Computed values

Within WC, SrPdSb2O6 [R3] is found to have a mean electron mass of 1.07 electron masses. tetragonal Ag3Hf [P4/nmm] (in the TiAg3 lattice) was studied in DFT (LDA), where its calculated band gap equals 0.0 eV.